Computed values

r2SCAN meta-GGA run on zinc-blende GaAs (space group F-43m), Sn on As's site, charge -1 (remark: such values missed their lab check, which had only other elements; one k-point can split like atoms by about 0.3 eV) finished: initial-state Ga 2p core-level binding-energy shift relative to the perfect crystal, averaged over 4 atoms 2.5 Å from the defect center = -0.76 eV
r2SCAN meta-GGA run on beta-Ga2O3 (space group C2/m), As on O's site, charge +1, on the O site with 3 Ga at 1.84 to 1.94 Å (remark: such values missed their lab check, which had only other elements) finished: average initial-state Ga 2p core-level shift (CLS, binding-energy scale) from pristine bulk for 2 atoms in the shell 2.3 Å from the defect center, lower in value of the shell's 2 environments = 0.54 eV, initial-state chemical shift of the gallium 2p binding energy, referenced to the perfect lattice, for the atom with the higher value of 2 distinct kinds lying 2.3 Å from the centre of the defect = 0.74 eV, initial-state Ga 2p core-level binding-energy shift relative to the perfect crystal, averaged over 2 atoms 3.1 Å from the defect center = 0.68 eV, Ga 2p binding energy shift relative to defect-free bulk in the initial-state approximation (single atom 3.3 Å from the defect centre) = 0.76 eV
r2SCAN meta-GGA run on wurtzite GaN (space group P63mc), interstitial F next to interstitial F, charge -2 (remark: such values missed their lab check, which had only other elements) finished: Ga 2p binding energy shift relative to defect-free bulk in the initial-state approximation (single atom 1.5 Å from the defect centre) = -0.68 eV, Ga 2p binding energy shift relative to defect-free bulk in the initial-state approximation (single atom 2.1 Å from the defect centre) = -1.01 eV, initial-state Ga 2p core-level binding-energy shift relative to the perfect crystal, averaged over 2 atoms 2.7 Å from the defect center = -0.77 eV, initial-state Ga 2p core-level binding-energy shift relative to the perfect crystal, averaged over 2 atoms 2.9 Å from the defect center = -0.98 eV, initial-state Ga 2p core-level binding-energy shift relative to the perfect crystal, averaged over 2 atoms 3.3 Å from the defect center = -0.69 eV, Ga 2p binding energy shift relative to defect-free bulk in the initial-state approximation (single atom 4.1 Å from the defect centre) = -1.23 eV